{"compound": "gaseous Ni(SiCl3)Cl", "method": "ωB97M-V//ωB97X-D3(BJ)", "singlet–triplet gap (ET − ES) [kJ mol⁻¹]": 20.5}
{"compound": "gaseous Ni(SiClF2)Cl", "method": "PW6B95-D3(BJ)//ωB97X-D3(BJ)", "singlet–triplet gap (ET − ES) [kJ mol⁻¹]": 17.1}